1. NaAgCuAuS₂ (P4/nmm): r2SCAN density 6.64 g/cm³, energy above competing phases 146 meV/atom, cohesive energy 3.22 eV/atom, states at Fermi level 0.51 per eV per atom
2. AuNbSbTe4 (Cc): r2SCAN+rVV10 magnetic moment 0.00 μB/atom